First-principles data

Crystal	Case	Method	Remark	Result
diamond cubic Si	N_i–O_i, charge -1, Cs symmetry, local vibrational mode: the 3rd highest of 5, mainly a stretch of Si-N	PBEsol at r2SCAN's lattice	-	harmonic wavenumber (64-site cell, one k-point) 772 cm-1
(101)-oriented alpha-cristobalite SiO2 with 4.9 Q3 Si-OH surface sites per nm²	loss peak (mostly the O-H stretch of weakly hydrogen-bonded OH bonded to Si) in the infrared difference spectrum (after less before, reacting groups only, field normal to the surface, 20 cm-1 line width) of the step O-H* + SiMe3Cl → O-SiMe2Cl* + CH4, supercell cross-section 1.6 nm²	r2SCAN+rVV10	such values missed their lab check in r2SCAN+rVV10; the product may have lower forms	harmonic wavenumber 3692 cm-1